Computed values

With MACE-MPA-0 (machine-learned potential), we obtain for PbFe₃ (#99) (remark: not the ground state; doubtful) a formation enthalpy of 0.41 eV atom⁻¹.
Calculations on thortveitite-type Sc₂Ge₂O₇ (#12) (at 3 GPa) with hybrid DFT (HSE06) yield a theoretical lowest direct band-gap energy E_dir of 6.526 eV and a median of the optical transition energies of 11.34 eV.
Calculations on Y2CoCrO6 (R-3) with HSEsol yield a largest atomic spin magnetic moment of 2.509 μ_B.
With DFT (r2SCAN), we obtain for Sc5SiTe4 (I4/m) (+3% biaxial strain in the (001) plane) an electronic density of states near the Fermi level (within about 0.2 eV) of 0.610 states/eV per atom, a strain energy of 16.33 meV/atom and a half-trace of the in-plane stress tensor (compression negative) of 3.190 GPa.
With PET-MAD-S 1.6 (machine-learned potential), we obtain for Ca2N2Br (C2/c) (remark: without LO-TO splitting) a highest Γ-point phonon frequency of 1291 1/cm.
Calculations on Sc3HfAg4 (I4/mmm) (I4/mmm order with 50% unlike pairs) with hybrid DFT (HSE06) yield an electronic density of states near the Fermi level (within about 0.4 eV) of 0.646 states/eV per atom.
Calculations on Fr₃HI₂ (#164) with DFT (PBEsol) (remark: doubtful) yield an orientationally averaged effective hole mass (harmonic average) of 6.151 m₀.
Calculations on Al₄CuNi₂ (#12) with DFT (r2SCAN) yield a bulk elastic modulus of 115 GPa.
With AM05, we obtain for Ag₃Li₄ (#139) (remark: doubtful: it includes the strain energy of another functional's geometry) a formation enthalpy of -0.16 eV atom⁻¹.
Calculations on C16H6F4N2O2 (P21/c) (at 2 GPa) with r2SCAN+D3(BJ)-ATM yield an average electron effective mass of 3.91 m₀.
With r2SCAN+D3(BJ), we obtain for C₃H₅NSe₂ (#2) a D_calc of 2.518 g/cc, an average nearest-neighbor distance of 1.239 Å, a lattice parameter a of 5.527 Å, a b-axis length of 6.799 Å, a c of 8.141 Å and a mean first-shell distance at the Se site of 1.894 Å.
Calculations on TaHfVS₆ (#146) with GAM yield an electronic density of states near the Fermi level (within about 0.4 eV) of 0.388 states/eV per atom, a spin polarization near EF of 93.13 % and a largest atomic spin magnetic moment of 1.838 μ_B.
With hybrid DFT (HSE06), we obtain for Si₂CN₄ (#41) (-1.5% biaxial strain in the (010) plane) (remark: doubtful) an orientationally averaged effective hole mass (harmonic average) of 2.288 m₀.
With hybrid DFT (HSE06), we obtain for AgInSTe (R3m) an electronic density of states near the Fermi level (within about 0.2 eV) of 0.225 states/eV per atom, a G_VRH of 9.39 GPa, an E_VRH of 26.39 GPa, an elastic constant C11 of 58.80 GPa, an elastic constant C12 of 43.31 GPa and an elastic constant C13 of 34.85 GPa.
With rev-vdW-DF2, we obtain for orpiment (As₂S₃) (#14) (-1% biaxial strain in the (010) plane) an average electron effective mass of 1.65 m₀.
Calculations on KHSO3 (P-1) with hybrid DFT (HSE06) yield a theoretical lowest direct band-gap energy E_dir of 6.537 eV.
Calculations on CuCaO₂ (#65) (-3% biaxial strain in the (010) plane) with r2SCAN+D3(BJ) yield a cell volume per atom of 10.9 Å^3/atom.
Calculations on ordered Hf₀.₅Ti₀.₅NiGe₂ (#99) with HISS yield a cell volume per atom of 14.9 Å^3/atom.
With DFT (PBEsol), we obtain for GaCoCr₄S₈ (#216) (remark: doubtful) a theoretical energy gap of 0.00 eV.
With PET-MAD-S 1.6+D3(BJ) (machine-learned potential), we obtain for ScBr2I (C2/m) (+2.4% biaxial strain in the (001) plane, other dimensions held) a strain energy of 5.685 meV/atom and a half-trace of the in-plane stress tensor (compression negative) of 1.083 GPa.
Calculations on Hg₄Au (#87) with SevenNet-l3i5 (machine-learned potential) (remark: without LO-TO splitting) yield a highest Γ-point phonon frequency of 100 1/cm.
With DFT (r2SCAN), we obtain for In₂MgSiN₄ (#121) a bulk elastic modulus of 161 GPa.
Calculations on TiTaCa₂O₆ (#146) with MACE-MPA-0 (machine-learned potential) yield a lowest zone-centre optic mode frequency (negative when imaginary) of 124.5 1/cm.
With MS-B86bl, we obtain for ordered ZrS₀.₅Se₁.₂₅Te₀.₂₅ (#156) (+0.75% biaxial strain in the (0001) plane) a theoretical energy gap of 0.00 eV.
Calculations on Fe3CoN4 (P-43m) with WC yield an electronic density of states near the Fermi level (within about 0.2 eV) of 0.539 states/eV per atom.
With DFT (PBEsol), we obtain for ordered GeSe₀.₂₅Te₀.₇₅ (#8) (-2.4% biaxial strain in the (001) plane) a theoretical energy gap of 0.19 eV.
With DFT (r2SCAN), we obtain for HgAg₂SiS₄ (#31) an orientationally averaged effective hole mass (harmonic average) of 0.867 m₀ and a median of the optical transition energies of 5.567 eV.
With DFT (r2SCAN), we obtain for VMnCsF₆ (#149) a largest atomic spin magnetic moment of 4.600 μ_B.
With PET-OMat-S (machine-learned potential), we obtain for Pt₄FePd₃ (#123) (on the lattice of Mn3FePt4) an elastic constant C44 of 111.8 GPa, a Voigt-Reuss-Hill Poisson ratio ν_VRH of 0.289, a polycrystalline longitudinal elastic wave velocity vl of 3.412 km s⁻¹, a vt (polycrystal) of 1.859 km s⁻¹ and a Debye temperature ΘD from the average sound velocity of 252.0 K.
With rev-vdW-DF2, we obtain for Ac2SiI2 (P-3m1) (+2% biaxial strain in the (0001) plane) an orientationally averaged effective hole mass (harmonic average) of 0.494 m₀, a strain energy of 5.760 meV/atom and a half-trace of the in-plane stress tensor (compression negative) of 1.116 GPa.
Calculations on PdFeB₂ (#74) (spins alternating (100) planes) with DFT (PBEsol) yield an electronic density of states near the Fermi level (within about 0.4 eV) of 0.545 states/eV per atom, a largest atomic spin magnetic moment of 0.815 μ_B and a total energy with respect to the ferromagnetically initialised solution of 10.31 meV per Fe atom.
With rev-vdW-DF2, we obtain for W₅Se₂ (#139) a cell volume per atom of 17.4 Å^3/atom.